Sc3CO2 in Immm (species: Ag O2) was studied in r²SCAN, where its energy given off on taking up solid Ag equals 0 eV per Ag atom, its weight gain in the first step of silver uptake equals 0.0 %, its energy release (−ΔE) on reactive uptake of O2 equals 11.52 eV per molecule and its relative mass taken up as O2 in the first step equals 4.5 %.